Compound, Symmetry, Case, Theory, Remark, Result
SrCaAg2, -, "(110) film, about 11 Å thick, with Ba for the outermost Ca", HSE06, -, work function 2.26 eV
scandium copper oxide Sc3CuO, Cmcm, "(110) slab, 9.4 Å slab", r2SCAN, -, density of states within about 0.2 eV of the Fermi level 0.847 states/eV per atom
ruthenium monoboride(10-10) slab, P6_3/mmc, 4.9 Å slab, PBEsol, -, surface energy 2.54 J/m2
YLaSbO2, I4mm, -, MACE-MPA-0 (machine-learned potential), without LO-TO splitting, highest zone-center phonon frequency 473 cm-1